DFT results

At the optB88-vdW//r2SCAN+rVV10 level, the reaction [C2H6N]* + Ru(chd)(CO)3 → [C2H6N]Ru(chd)(CO)2* + CO (Ru(chd)(CO)3 = tricarbonyl(1,3-cyclohexadiene)ruthenium) at a full inhibitor layer of bis(dimethylamino)dimethylsilane (bound by SiMe2(NMe2)2 → SiC4H12N* + C2H6N*; 1.1 per nm²) on bare (100) face of TiN (1.78 nm² cell) (remark: not checked against measurements; its electronic state is in doubt) shows a ΔE$_{rxn}$ (separated reactants → adsorbed products) of 0.38 eV and an energy of the separated products relative to the separated reactants of 0.55 eV.
At the RPBE//rev-vdW-DF2 level, the reaction SiCl3N(CH3)2* → SiCl2N(CH3)2* + Cl* on Si-terminated CoSi2(111) (remark: not checked against measurements) shows a reaction energy for separately adsorbed reactants and products of -0.58 eV.
At the r2SCAN on HSE06 geometries level, Ge$_{\mathrm{Al}}$–H$_{\mathrm{i}}$ in alpha-Al$_2$O$_3$ (charge -1, spin 1/2, about C3 symmetry, nucleus: O with 4 Al at 1.88 to 1.99 Å and 1 H at 2.05 Å, 3.1 Å from the atom with the most spin, mean of 3 alike) shows a ¹⁷O quadrupolar coupling constant C$_Q$ of 2.61 MHz and a Voronoi spin population of the atom of 0.009 electrons.
At the rev-vdW-DF2//r2SCAN+rVV10 level, the reaction Zr* + F* + Zn(C2H5)2(g) → Zr(C2H5)* + ZnF(C2H5)(g) at a top Zr atom (originally bonded to already come out onto the surface, 6.4 Å from its site, and has 6 F) on fluorinated m-ZrO$_2$($\bar{1}$11), F areal density 18.0 × 10¹⁴ cm⁻² (in a rebuilt form of the surface, 1.33 nm² cell) (remark: not checked against measurements; includes a rearrangement of the surface; the surface has many rebuilt forms, and lower ones may exist; the surface is metastable, as it has a lower form) shows a ΔE of ligand uptake of 1.41 eV.
According to PBE0-D3(BJ)//ωB97X-D3(BJ), the gas-phase ion-pair formation e⁻ + Ru(EtCp)Et(CO) → Ru(EtCp)Et⁻ + CO⁺ + e⁻ (remark: not checked against measurements) has an E$_{th}$ (thermochemical, 0 K) of 15.95 eV.
At the r2SCAN level, nitrogen vacancy near the interface of silicon (001) with Si$_3$N$_4$ (0.1 Å into the Si from interface 1, at a site bonded to 3 Si) (remark: one site in one model; shallow levels aren't counted) shows a charge state of lowest formation energy with E$_F$ at the silicon valence band edge of 1 e and a thermodynamically stable charge state for E$_F$ at the Si CBM of -1 e.
At the ωB97M-V/SMD//B3LYP-D4 with 12 explicit outer waters level, [Cr(NH$_3$)$_2$(H$_2$O)$_4$]³⁺ + NH$_3$ ⇌ [Cr(NH$_3$)$_3$(H$_2$O)$_3$]³⁺ + H$_2$O in water (remark: this method missed its lab check; the method's mean absolute error on like measurements is 1.8 log units) shows a log10 of the stability constant at 25 °C of 2.3 and a standard reaction Gibbs energy at 25 °C of -13.0 kJ mol⁻¹.
According to rev-vdW-DF2, CHCCH adsorbed on the Rh(211) surface has a minimum adsorbate–surface C–Rh distance of 2.01 Å, a maximum C–H bond distance in the adsorbate of 1.11 Å and a r$_{max}$(C–C), adsorbate-internal bonds of 1.43 Å.
According to rev-vdW-DF2, substitutional Cl on one Al site 5.8 Å below the Al-terminated RuAl(100) surface has a Cl height above the topmost atoms of the clean surface of -5.43 Å, a shift of Cl from its lattice site of 0.37 Å, a nearest-neighbor Cl–Ru distance of 2.35 Å, a nearest-neighbor Cl–Al distance of 2.76 Å, a Bader charge of the chlorine atom of -0.45 e and a maximum relaxation distance of any host atom of 0.15 Å.
At the r2SCAN on HSE06 geometries level, Cu on C's site in C (Fd-3m) (charge +1, spin 1, about C3v symmetry, nucleus: C with 3 C at 1.49 to 1.52 Å and 1 Cu at 1.79 Å, 1.79 Å from the atom with the most spin, mean of 3 alike) shows a Voronoi spin population of the atom of 0.337 electrons.
According to r2SCAN+rVV10, anatase-phase TiO$_2$ in which 4 Sc and 4 Ta replace Ti atoms in a cell of 8 formula units (lowest arrangement found, stress-free, space group P2/c) (remark: not checked against measurements) has a mean scandium–ligand distance of 2.088 Å, a minimum bond length around Sc of 2.066 Å, an effective coordination number of Sc of 6, a largest Sc displacement magnitude u$_{max}$ from ideal positions of 0.00 Å, a mean tantalum–ligand distance of 1.980 Å and a minimum bond length around Ta of 1.916 Å.
At the PBE0-D3(BJ) on r2SCAN+rVV10 geometries level, the reaction Si-OH + H2 → Si-H + H2O of one molecule with one Si-OH bond in a-SiO$_2$ with OH:Si = 1:6 (Si$_{36}$O$_{75}$H$_6$ cell) (at one 1.62 Å bond picked for a low transition state, with the attacked Si bonded to 4 O, and the leaving O to 1 H and 1 Si at an angle of 114° to the bond) (remark: the glass is a bond-switching model) shows a computed band gap at Γ of the host cell before the molecule is added of 8.18 eV, a computed supercell band gap at Γ with the unreacted molecule nearby of 8.26 eV and a computed zone-centre energy gap of the cell at the product geometry of 8.21 eV.